Calculated properties

r2SCAN gives HoTe3 in Cmcm a plasma frequency along the a axis of 7.2 eV, an ωp (E ∥ b) of 0.41 eV and a Drude plasma energy ħω_p in the c direction of 7.4 eV.
PBEsol + SOC predicts that Ag3Sn in Imm2 has a plasma energy ħω_p of 7.2 eV, a vF,rms of 1.15 ×10⁶ m/s, an electronic density of states N(EF) for both spin directions of 0.27 per eV per atom, an electron-phonon interaction constant λel-ph of 0.33, an electron-phonon coupling parameter for transport of 0.34 and a median phonon energy weighted by α_tr²F(ω)/ω of 8.9 meV.
r2SCAN gives BaPdSi3 in I4mm a plasma energy ħω_p of 5.0 eV, a vF,rms of 0.74 ×10⁶ m/s, an electronic density of states N(EF) for both spin directions of 0.35 per eV per atom, an electron-phonon interaction constant λel-ph of 0.59, an electron-phonon coupling parameter for transport of 0.58 and a median phonon energy weighted by α_tr²F(ω)/ω of 20 meV.
r2SCAN gives Au5Sr in P6/mmm a plasma energy ħω_p of 6.2 eV, a vF,rms of 0.97 ×10⁶ m/s, an electronic density of states N(EF) for both spin directions of 0.33 per eV per atom, an electron-phonon interaction constant λel-ph of 0.50, an electron-phonon coupling parameter for transport of 0.50 and a median phonon energy weighted by α_tr²F(ω)/ω of 5.4 meV.